Simulation summary

Calculations on the reaction O-H* + MoCl5 → O-MoCl4* + HCl at a full inhibitor layer of trimethoxy(propyl)silane (bound by Si(nPr)(OMe)3 + H* → SiC5H13O2* + CH4O; 2.8 per nm²) on amorphous SiO2 surface with an OH density of 4.1 nm⁻² (slab cell with a surface area of 1.45 nm²) with r2SCAN+rVV10 (remark: one patch of a glass that a learned potential made; the slab has a lower form) yield a reacting H-Cl distance at the transition state of 1.42 Å, a reacting Mo-O distance at the transition state of 2.09 Å, a reacting O-H distance at the transition state of 1.46 Å and a reacting Mo-Cl distance at the transition state of 2.56 Å. With r2SCAN+rVV10, we obtain for the reaction O-H* + MoO2Cl2 → O-MoO2Cl* + HCl at a full inhibitor layer of (dimethylamino)trimethylsilane (bound by SiMe3(NMe2) + H* → SiC3H9* + C2H7N; 2.7 per nm²), less one molecule per cell, on amorphous Al2O3 surface with an OH density of 7.2 nm⁻² (slab cell with a surface area of 1.11 nm²) (remark: one patch of a glass that a learned potential made; the slab has a lower form) a reacting H-Cl distance at the transition state of 1.56 Å, a reacting Mo-O distance at the transition state of 1.90 Å, a reacting O-H distance at the transition state of 1.20 Å and a reacting Mo-Cl distance at the transition state of 3.09 Å.